Simulation summary

We ran DFT (r2SCAN) on Sc3AgO in Pm-3m and found that its ΔHf is -1.44 eV/atom.
When Mg2Hg2Te3I2 in I-4m2 is calculated with r2SCAN+rVV10, the ΔHf is -0.67 eV/atom.
When TlInGaPb3 in Pmmn is calculated with DFT (r2SCAN), the ΔHf is 0.03 eV/atom.
When SrMg5Pd in Cmcm is calculated with DFT (r2SCAN), the ΔHf is -0.24 eV/atom.
When spinel MnIn2O4 is calculated with r2SCAN+U, the ΔHf is -1.95 eV/atom.
When ScTi4N5 in I4/mmm is calculated with DFT (r2SCAN), the ΔHf is -1.97 eV/atom.
We ran r2SCAN+U on 2H delafossite CuCoO2 and found that its ΔHf is -1.06 eV/atom.
When SnSiTe2 in Cm is calculated with DFT (r2SCAN), the ΔHf is 0.03 eV/atom.
We ran r2SCAN+rVV10 on Li6La5Se8 in R-3m and found that its ΔHf is -1.85 eV/atom.
We ran DFT (r2SCAN) on MgMnV(BO3)2 in Pnn2 and found that its ΔHf is -2.50 eV/atom.
We ran r2SCAN+rVV10 on HgIn2Se2 in P-3m1 and found that its ΔHf is -0.48 eV/atom.
When NiCoO2 in R-3m is calculated with r2SCAN+U, the ΔHf is -1.23 eV/atom.
When SnTaSe2 in P63/mmc is calculated with rev-vdW-DF2, the ΔHf is -0.65 eV/atom.
We ran r2SCAN+rVV10 on CuPtO2 in Pmna and found that its ΔHf is -0.70 eV/atom.
When K2ThCl6 in P-62m is calculated with r2SCAN+rVV10, the ΔHf is -2.50 eV/atom.
We ran DFT (r2SCAN) on LiSrAsO4 in P63 and found that its ΔHf is -2.33 eV/atom.